Computed values

formula & method & remark & result \\
\hline
tetragonal HfO2 (001) covered by KTaO3 (100) & r2SCAN+rVV10 & - & ideal work of separation 0.45 J m-2; shortest interatomic distance across the interface 2.16 Å; potential step due to the interface dipole -2.52 eV \\
Cr (110)/δ-MoN-structured MoN (10−10) interface & r2SCAN+rVV10 & - & film–substrate separation 1.47 Å \\
Fm-3m Pt(110) on P-43m Cu3TaTe4(110) & r2SCAN+rVV10 & this method failed a lab check: work of separation & ideal work of separation 2.57 J m-2 \\
Os (0001)/lithium niobate-structured LiTaO3 (10−10) interface & r2SCAN+rVV10 & - & film–substrate separation 2.13 Å \\